Task: estimate the HSE06 hybrid DFT result for H_i defect near the interface of nitrided SiO₂ on the (112̄0) face of 4H-SiC (on the a-SiO₂ side, 2.1 Å from interface 1, bonds: 1 N at charge +1, 1 Si at charge -1) (remark: one site in one model; shallow levels aren't counted; its depth differs with its charge).
Answer: stable charge with the Fermi level at the VBM of 4H-SiC 1 e and stable charge with the Fermi level at the CBM of 4H-SiC -1 e